DFT results

crystal	case	functional	remark	length of the newly formed Sn–O bond in the product [Å]
hydroxylated α-cristobalite SiO2(101) (single silanols, 4.9 OH/nm²)	reaction In-O-H* + Sn(NMe2)4 → In-O-Sn(NMe2)3* + HNMe2 (next cycle's ligand exchange; following O-H* + InMe3 → O-InMe2* + CH4 and then O-InMe2* + H2O → O-InMe(OH)* + CH4 and then O-InMe(OH)* + H2O → O-In(OH)2* + CH4; the grafted In is bonded to one O and one OH of the surface), calculated in a cell of 1.63 square nanometers	r2SCAN+rVV10	the starting surface has a lower form	1.96